Computed values

## 3C-silicon carbide [F-43m], substitutional Zn impurity at the Si site, q = -2, defect density 1×10²⁰ cm⁻³, without phonon-carrier scattering
HSE06 (partly with r²SCAN force constants) + T-matrix and Boltzmann transport results
remark: the same calculation in r2SCAN missed its lab check on dopants that give free carriers; may not be converged in the phonon mesh
κ_lat at 300 K with the defects modeled as pure mass disorder: 299 W/m-K